1. rhombohedral Nb6C5O2 [R-3m, No. 166]: r2SCAN magnetic moment 0.00 μB per atom
2. hexagonal HgAl2S2 [P-6m2, No. 187]: r²SCAN+rVV10 formation energy -0.77 eV per atom
3. LaTaSi2N4S [P-6c2]: r2SCAN density 5.66 g/cm³, cohesive energy 6.21 eV/atom, states at Fermi level 0.308 per eV per atom
4. In2S3 [R-3c], temperature: 300: Boltzmann equation in PET-MAD, on a structure that the potential relaxed and DFT didn't mean lattice thermal conductivity at 300 K by the Boltzmann equation in a learned potential 3.52 W/(m K), lattice thermal conductivity in its best direction at 300 K by the Boltzmann equation in a learned potential 4.41 W/(m K), lattice thermal conductivity in its worst direction at 300 K by the Boltzmann equation in a learned potential 3.07 W/(m K), ratio of the best direction's lattice thermal conductivity to the worst's at 300 K by the Boltzmann equation in a learned potential 1.43, mean lattice thermal conductivity with one isotope of each element at 300 K by the Boltzmann equation in a learned potential 3.52 W/(m K), mean width of the phonons, as a share of their frequency, at 300 K by the Boltzmann equation in a learned potential 3.10 %
5. triclinic Sr3Ti2Ge(BO3)6 [P-1, No. 2]: r2SCAN density 3.91 g/cm³, energy above competing phases 14 meV/atom, cohesive energy 6.46 eV/atom
6. tetragonal ZnGa2SnP4 [I-4, No. 82]: r2SCAN volume 21.4 Å³ per atom
7. monoclinic Li2Ga3AlAs2Te4 [Cm, No. 8]: r²SCAN+rVV10 formation energy -0.62 eV per atom
8. tetragonal SrLa2Se4 [I-42d, No. 122]: HSE06 volume 27.2 Å³ per atom
9. monoclinic Ag6PbSnGe6Si2P12 [Cm, No. 8]: HSE06 calculated least direct gap 0.86 eV
10. cubic BiIn4Te3 [Pm-3m, No. 221], (110) facet: r²SCAN+rVV10 work function 4.44 eV
11. rhombohedral Ca2Pt3O8 [R-3m, No. 166]: HSE06 calculated least direct gap 3.15 eV, calculated band gap with spin-orbit coupling 3.03 eV, density 7.74 g/cm³, energy above competing phases -52 meV/atom
12. BaSrMgP2 [Cmc21]: AMSET without the carriers' screening of phonons (r²SCAN's bands fitted to HSE06's, with spin-orbit coupling) share of polar phonons in the pure crystal's scattering of holes at 600 K 92 %, ratio of the best axis's peak power factor with holes at 600 K by AMSET to the worst axis's at that doping 3.0, peak power factor with holes at 600 K by AMSET along the best axis 8.0 μW/(cm K²), conductivity with 10¹⁹ holes per cm³ at 600 K by AMSET 8 S/cm, mobility with 10¹⁹ holes per cm³ at 600 K by AMSET 5 cm²/(V s)